Calculated properties

DFT-HSE06 predicts that brookite titanium dioxide (space group Pbca, no. 61) has a theoretical E_g^dir of 3.87 eV. Experimentally, TiO2 (Pbca) has a band gap of 3.2 eV (brookite, approximate).

DFT-r2SCAN gives GaHfF7 (space group P21/c, no. 14) a theoretical E_g^dir of 7.45 eV.

r²SCAN+U gives GeVO(PO4) (space group P-1, no. 2) a theoretical E_g^dir of 1.55 eV.

r²SCANh predicts that BaInReO6 (space group P-31c, no. 163) has a theoretical E_g^dir of 2.77 eV and a crystallographic density D_x of 6.23 g cm⁻³.

r²SCAN+rVV10 predicts that AgSc2O2(PO4) (space group P-1, no. 2) has a theoretical E_g^dir of 3.66 eV.

DFT-HSE06 gives Cs2PtF6 (cesium hexafluoroplatinate(IV)) (space group P-3m1, no. 164) a theoretical E_g^dir of 4.98 eV.

DFT-HSE06 gives InCmO3 (space group R3c) a theoretical E_g^dir of 3.68 eV and a theoretical band-gap energy (incl. SOC) of 3.01 eV.

DFT-HSE06 gives AuRe3Se4 (space group P-1, no. 2) a theoretical E_g^dir of 0.59 eV and a theoretical band-gap energy (incl. SOC) of 0.42 eV.

DFT-HSE06 gives beta-cristobalite AlPO4 (space group F-43m) a theoretical E_g^dir of 7.13 eV.

r²SCAN+U predicts that Cu3NiSi4O12 (space group P2/m, no. 10) has a theoretical E_g^dir of 2.22 eV.

DFT-r2SCAN predicts that LaYCrO6 (space group P-1, no. 2) has a theoretical E_g^dir of 2.16 eV.

r²SCAN+rVV10 predicts that BCN (space group Cm, no. 8) has a theoretical E_g^dir of 0.43 eV.